DFT-PBEsol run on tetragonal cobalt boride (Co2B) (space group I4/mcm), substitutional vanadium on the Co site, 6.25% V finished: N(E) within ~0.4 eV of EF = 1.018 states/eV per atom, spin polarisation in the vicinity of the Fermi level = -37.43 %, net magnetic moment of the simulation cell (spin only) = 11.54 Bohr magnetons, highest spin magnetic moment among all atomic sites = 1.276 Bohr magnetons
DFT-r2SCAN run on triclinic Pb5SnSSe5 (space group P1), Sb_Pb (site 4 of 5), 1 in 15 (remark: doubtful) finished: substitution energy E_sub = 1.50 eV
HISS+SOC run on monoclinic SnGeBi2Se5 (space group Cm), (010) slab, 8.7 Å film (remark: doubtful: it includes the strain energy of another functional's geometry) finished: γ_surf = 0.19 J/m²
DFT-r2SCAN run on tetragonal Hf3Ru2Ir intermetallic (space group P4/mmm), (101) slab, 9.2 Å film finished: mean NN distance = 2.657 angstrom, slab thickness between the outermost nuclei = 7.932 angstrom, closest atom–atom distance = 2.567 angstrom
DFT-HSE06 run on YSc2N3 (space group P21/m) finished: theoretical widest band gap in the vicinity of the Fermi level = 0.969 eV, theoretical occupied-unoccupied gap = 0.969 eV
DFT-PBEsol run on orthorhombic potassium thallium indium fluoride (KTlInF7) (space group Amm2) (remark: doubtful: the cell and its end members may not have kept one structure) finished: energy relative to the composition-weighted average of KTl2F7 and KIn2F7 in their Cmmm forms = 4.756 meV per atom
DFT-PBEsol run on Lu6In2S11O (space group P1) finished: average volume per atom = 22.3 Å³ per atom
DFT (LDA) run on Ca2CdI6 (space group P-31m), sheet, 4 layers finished: directionally averaged hole effective mass (harmonic mean) = 6.022 m₀
DFT-r2SCAN run on In2TaNbN4 (space group P-6m2), C substituting for N (next to 3 In and 3 Nb), 6.25% C finished: unit-cell edge length a = 3.107 angstrom, cell parameter along the c axis = 11.11 angstrom, ⟨d⟩ from the doped site to its 6 NNs = 2.248 angstrom, lattice volume change on a per-atom basis = 0.600 %
DFT-PBEsol run on cubic tantalum cobalt boride (Ta2Co6B) (space group Fm-3m) finished: N(E) within ~0.2 eV of EF = 0.654 states/eV per atom, spin polarisation in the vicinity of the Fermi level = -29.55 %, VRH shear modulus G = 121.8 GPa, isotropic Young's modulus in the Voigt–Reuss–Hill (VRH) scheme = 318.6 GPa, single-crystal elastic constant C11 = 424.4 GPa, single-crystal elastic constant C12 = 202.4 GPa
SevenNet-l3i5+D3(BJ) (machine-learned potential) run on orthorhombic Sn3Ge3N8 (space group Imm2) finished: average volume per atom = 11.8 Å³ per atom
DFT-r2SCAN run on Ta7NbC4 (space group Pm) finished: isotropic aggregate VS = 3.322 km/s, θD from the mean sound velocity = 457.9 K